First-principles data

With r²SCAN+rVV10, we obtain for a surface W atom (bonded to H and 10 W; level with the adsorbate-free surface's top heavy atom; one of 2 alike) beside the adsorbed product of the step NH3 → NH2* + H* (NH3 dissociates at a bond to H) on bare W(110) (coverage 0.88 per nm²) (remark: the product may have lower forms) a d_W-H of 1.90 Å, a shortest W–W bond of 2.66 Å and a largest bonded W–W distance of 3.25 Å.